First-principles data

Formula, Space group, Case, Method, Remark, Result
PdNi4, C2/m, "(100) surface, 10.8 Å film", LDA, -, electronic density of states near the Fermi level (within about 0.2 eV) 1.743 states/eV per atom; spin polarization ratio near the Fermi energy -77.66 %; maximum local spin moment 0.756 μ_B
Sc4PdAu2Ga, R-3m, "neutral scandium-on-palladium antisite, relative to the pure elements, supercell of 32 atoms", MS0, doubtful: it includes the strain energy of another functional's geometry, formation enthalpy 2.8 eV
Zr3SSe5, Cm, -, PET-OMAD-S+D3(BJ) (machine-learned potential), -, atomic volume 22 A^3/atom
TaRuRhGe, -, "thin (100)-oriented layer, thickness of about 8 Å, with substitution of the outermost Rh by Co", PBEsol, -, electronic density of states near the Fermi level (within about 0.2 eV) 0.583 states/eV per atom
BaAuZnGa2, I-4m2, -, r2SCAN, -, calculated VBM–CBM gap 0.0 eV
T′-lanthanum cuprate, -, "sodium-for-lanthanum substitution, 1 out of 10", HSE06, -, substitution energy 9.7 eV
WIr2In(110) slab, P4/mmm, t_film = 8.1 Å, PBEsol, -, surface energy per unit area 2.4 J m⁻²
SrWO4 (strontium tungstate), -, "thin (010)-oriented layer, ≈12-Å-thick layer with the outermost O substituted by Se, indices in the ordered crystal's lattice basis", TASK, -, ionisation energy 6.0 eV
YScTi2O7, C2, "nitrogen-for-oxygen substitution (site 3 of 4), 14.3% N doping", PBEsol+SOC, -, total spin magnetic moment of the cell 1 μ_B; maximum local spin moment 0.515 μ_B; max. abs. orbital moment on a single atom 0.001 μ_B
Ag3Cu4, I4/mmm, -, EAM (force field), -, atomic volume 14 A^3/atom
Eu3GaO6, Cmc21, "neutral xenon in an interstitial position, supercell size: 40 atoms", HSE06, -, calculated maximum gap around the Fermi energy 2.196 eV; calculated HOMO-LUMO gap 2.196 eV; total spin magnetic moment of the cell 72 μ_B; maximum local spin moment 5.960 μ_B
Ag2SnS2Se, Cmc21, -, r²SCAN+D3(BJ), -, formation enthalpy -0.3 eV atom⁻¹
ordered Mg0.5Zn0.5Ni2, F-43m, "neutral boron in an interstitial position, relative to the pure elements, supercell of 24 atoms", PBEsol, -, formation enthalpy 0.7 eV
SrAg2Zn(11-20) slab, R-3m, t_film = 6.8 Å, r²SCAN+SOC, -, work function Φ 3.5 eV
LaAl4, I4/mmm, "neutral vacancy on the aluminum sublattice (4-fold site), 25-site supercell, μ_La at the La-rich limit", BEEF-vdW, -, formation enthalpy 0.1 eV
ZrSn2Se6, -, "neutral zirconium-on-tin antisite in a sheet, relative to the pure elements, supercell of 36 atoms", TM, doubtful: it includes the strain energy of another functional's geometry, formation enthalpy -3.0 eV